First-principles data

[r2SCAN] monoclinic NaCu₃ZrTeSeS₂ (space group Cm): average volume per atom = 22 Å3/atom
[PET-MAD-S 1.6 (machine-learned potential)] tetragonal Rb₂WClI₄Br (space group I4mm): average volume per atom = 37 Å3/atom
[HSE06] tetragonal Sc₆CuAuAl₄ (space group I4/mmm): average volume per atom = 19 Å3/atom
[r2SCAN+SOC] Nb4Ru4C3N (space group I4mm): average volume per atom = 12 Å3/atom
[PBEsol] hexagonal Zr₆ZnBi₂ (space group P6̄2m): average volume per atom = 22 Å3/atom
[r2SCAN+D3(BJ)] CdHg3O4 (space group Pm): average volume per atom = 15 Å3/atom
[PET-OMat-S+D3(BJ) (machine-learned potential)] H4MnSOCl2 (space group C2): average volume per atom = 15 Å3/atom
[r2SCAN] TiNbMo2N4 (space group P-6m2): average volume per atom = 10 Å3/atom